First-principles data

crystal; space group; case; method; energy of adsorption of OH (GGA-RPBE) [eV]
N2ScTi2(0001) slab; R-3m, rhombohedral; slab: large; RPBE; -2.36